Formula	Space group	System	Theory	Remark	Result
Sm2TmSi2	P4/mbm	B_i	r2SCAN	4f moments left out	single-atom boron binding energy in the host -0.43 eV; volume occupied by a single inserted B atom 10.0 Å³; M_tot(host cell + one B atom) − M_tot(host cell) -2.44 Bohr magnetons
Ho2Al3	Fdd2	-	r2SCAN	-	theoretical density 6.19 g/cm³; energy relative to competing phases 55 meV atom⁻¹; DOS at the Fermi level 0.72 per eV per atom
YSc2Sn	Cmcm	-	r2SCAN	-	maximum local moment m_max 0.30 Bohr magnetons; saturation magnetization 0.00 T; absolute spin polarisation at the Fermi level 0.00 %; energy advantage of parallel spin alignment over the best alternative arrangement -16 meV per magnetic atom
MgMo2O4(100) surface	Fd-3m	-	r²SCAN+U+rVV10	-	surface formation energy 1.90 J/m²